- Ge₇Si₃ (space group Imm2): r2SCAN+rVV10 (remark: doubtful: it includes the strain energy of another functional's geometry) formation energy 0.0 eV per atom